formula; space group; system; method; hole effective mass m_h* harmonically averaged over directions [mₑ]
Cu2TaNbO6; R3; at 6 GPa; PBEsol; 2.153